DFT results

PBEsol gives AgLuS2 [I41md, tetragonal] (at 6 GPa) (remark: doubtful: the result may have an error that comes from the set-up or the analysis) an electron effective mass of 0.36 m_e. LDA gives carbon diselenide (CSe2) [P42/mnm, tetragonal] (at 1 GPa) an electron effective mass of 1.08 m_e. HSE06 predicts that Bi2SO5 [P1, triclinic] (at 5 GPa) has an electron effective mass of 0.61 m_e. r2SCAN-L gives Sn4TeS7 [P3m1, trigonal] an electron effective mass of 0.47 m_e. LDA predicts that In3Sc4N7 [I4/mmm, tetragonal] (at 3 GPa) has an electron effective mass of 0.28 m_e. PBEsol predicts that CdB2GeO6 [R-3] has an electron effective mass of 0.48 m_e. r2SCAN predicts that PbSiCl6 [Fm-3m, cubic] has an electron effective mass of 0.34 m_e. r2SCAN predicts that AlYGeO5 [Pbam, orthorhombic] (+4.5% biaxial strain in the (010) plane) has an electron effective mass of 0.45 m_e. EV93 gives carborundum (SiC) [P3m1, trigonal] (+2% uniaxial strain along [1-100], other dimensions held) an electron effective mass of 0.36 m_e. In experiments on unstrained SiC (phase not stated), the electron mass is 0.6 m_e (mean value). SCAN gives hafnium germanate (HfGeO4) [P21/c, monoclinic] an electron effective mass of 0.44 m_e. r2SCAN predicts that ST12 germanium (+0.5% biaxial strain in the (001) plane) has an electron effective mass of 0.10 m_e. As measured, unstrained Ge (Fd-3m) has an electron mass of 0.082 m_e (light electrons (smaller of two masses)). r2SCAN gives Sc3In3WO12 [R3] (remark: doubtful) an electron effective mass of 2.90 m_e. HSE06+D3 gives C14H12N2O4 [P-1] (+0.8% biaxial strain in the (001) plane) (remark: doubtful: the cell may not be fully relaxed) an electron effective mass of 2.60 m_e. GLLB-SC predicts that MgMoN2 [P63/mmc] (+1% uniaxial strain along [11-20]) has an electron effective mass of 0.57 m_e. r2SCAN+D4 predicts that C16H8F4I2N2O2 [P-1, triclinic] has an electron effective mass of 1.59 m_e. rVV10 gives C5H5BO4 [P21/c, monoclinic] (remark: doubtful) an electron effective mass of 6.04 m_e. SCAN gives InAlO3 [R3c] (-1% biaxial strain in the (0001) plane) an electron effective mass of 0.32 m_e. rVV10 predicts that C10H10O2S2 [C2/c] (+1.5% biaxial strain in the (010) plane) has an electron effective mass of 2.59 m_e. PBEsol gives brownmillerite-type C2A an electron effective mass of 0.45 m_e. vdW-DF gives ScBr2I [C2/m] (remark: doubtful) an electron effective mass of 1.62 m_e. HSE06 gives lead zirconium oxide (PbZrO3) [Amm2, orthorhombic] an electron effective mass of 0.35 m_e. PBEsol predicts that AlCsAsH [P3m1, trigonal] (+0.8% biaxial strain in the (0001) plane) has an electron effective mass of 0.17 m_e. LDA predicts that Na2AlH5 [P4/mmm] (+2.4% biaxial strain in the (110) plane) has an electron effective mass of 0.42 m_e. PBEsol predicts that caesium hexafluoromanganate(IV) (Cs2MnF6) [P-3m1, trigonal] (-2% biaxial strain in the (0001) plane) (remark: doubtful) has an electron effective mass of 8.72 m_e.